| compound | system | method | remark | result |
|---|---|---|---|---|
| hydroxylated hexagonal La2O3(0001), with 10.0 OH per nm² | C atom (in CH3O3S; bonded to 3 H and S) of the adsorbed product of the step OH* + MeSO3H → O3SMe* + H2O, coverage 0.83 per nm² | r2SCAN on r2SCAN+rVV10 geometries | one of several forms of this termination; the surface is metastable, as it has a lower form; the product may have lower forms | Bader charge on C in the ground state -0.21 e |
| layered hexagonal AlN (layers constrained to be planar) with 16.7% of the cations replaced by La atoms that fill adjacent basal planes one after another | variable-cell relaxation to zero stress, Al40La8N48 supercell | PBEsol | not checked against measurements | ΔE vs. wurtzite (B4) 332.3 meV per formula unit |
| amorphous Ta2O5 surface bearing 4.7 OH groups per nm² | HfCl4 adsorbed on a full inhibitor layer of aniline (bound by aniline + OH* → C6H6N* + H2O; 3.9 per nm²), less one molecule per cell,, 1.27 nm² supercell | HSE06-D3(BJ)//r2SCAN+rVV10 | not checked against measurements; one patch of a glass that a learned potential made; the slab has a lower form | non-dissociative adsorption energy (negative if bound) -1.25 eV |
| clean 2×1-reconstructed Si(001) surface | band of the rock of SiH3 bonded to C (the higher in wavenumber of 2 such; 2 modes per cell) at the reacting site after the step SiH4(g) → SiH3* + H* (at the two atoms of one dimer (bare Si and bare C)), cell area 2.4 nm² | PBEsol | not checked against measurements; the product may have lower forms | IR intensity per cell from the dynamic dipole normal to the surface 0.8 km/mol |
| uncovered (0001) face of ruthenium | F atom (in F5Mo; bonded to Mo, and to Ru of the surface; F-Mo 1.98 Å, F-surface Ru 2.17 Å; one of 2 alike) of the adsorbed product of the step MoF6 → MoF5* + F*, adsorbed at an areal density of 0.99/nm² | r2SCAN+rVV10 | the product may have lower forms | height relative to the topmost heavy atom of the surface before adsorption 2.2 angstrom |
| SiHI3* ⟶ SiHI2* + I* dissociation on the mixed Ru/Si-terminated (110) facet of RuSi (CsCl type) | - | rev-vdW-DF2 | not checked against measurements | ΔrE for separately adsorbed species -1.95 eV |
| argutite (germanium dioxide) | substitutional C on the O site, charge q = 0, n_def = 1×10²⁰ cm⁻³ | PBEsol (partly with r2SCAN force constants) + T-matrix and Boltzmann transport | the same calculation in r2SCAN missed its lab check; the change in the bonds probably reaches beyond the atoms calculated | average phonon-defect relaxation rate 1/τ at 1.5 THz, force-constant change only 0.44 ns⁻¹; average phonon-defect relaxation rate 1/τ at 2 THz, force-constant change only 1.5 ns⁻¹; average phonon-defect relaxation rate 1/τ at 3 THz, force-constant change only 13 ns⁻¹; average phonon-defect relaxation rate 1/τ at 4 THz, force-constant change only 64 ns⁻¹; average phonon-defect relaxation rate 1/τ at 6 THz, force-constant change only 47 ns⁻¹; average phonon-defect relaxation rate 1/τ at 8 THz, force-constant change only 36 ns⁻¹ |
| [Cd(C3H3N2)(H2O)5]⁺ in aqueous solution | octahedral, singlet, ligand bound by 1 ring N; ligand, in any protonation state: pyrazole | B3LYP-D4/C-PCM with no outer waters | - | O–H distance for the bond involving the most positive hydrogen atom 0.971 angstrom; E_ZPE 470.3 kJ/mol; co-ordination number of the cadmium centre 6 |
| α-quartz silica | substitutional Al on the Si site, charge +1, spin 1, about C2 symmetry, nucleus: Si with 4 O at 1.60 to 1.63 Å, 3.87 Å from the atom with the most spin, mean of 2 alike | PBEsol on HSE06 geometries | HSE06, which gave the structure, may spread the hole too far; the isotropic part lacks core polarization | Fermi-contact hyperfine coupling a for silicon-29 2.37 MHz; axial component b of the ²⁹Si hyperfine tensor (A∥ = a + 2b) -0.20 MHz |
| the gas-phase ion-pair formation e⁻ + SiFCl → SiCl⁺ + F⁻ + e⁻ | - | ωB97M-V//ωB97X-D3(BJ) | not checked against measurements | 0 K thermochemical limit for the reaction 10.19 eV |
| a free-standing (011) film of 8 cation layers cut from polar orthorhombic (Pca21) Hf0.5Zr0.5O2 | polar axis c, Hf and Zr in alternate planes, with 1 × (O²⁻ added on the positive face and O²⁻ taken off on the negative face) per 37 Å² cell | r2SCAN on r2SCAN+rVV10 geometries | not checked against measurements; it may have no barrier to the lower form; only metastable | vacuum-level shift on going from the negatively to the positively polarised face 1.46 eV |
| reaction H2* + Cl* → HCl* + H* on Ir(111) precovered with 5.8 I per nm² | surface cell area 1.03 nm² | r2SCAN+rVV10//rev-vdW-DF2 | the same calculation in rev-vdW-DF2 missed its lab check on clean surfaces' barriers; an adsorbed state may be short-lived; only a state on top of the layer, and a chemisorbed one may have been missed | activation barrier from reactants adsorbed at infinite separation 0.55 eV |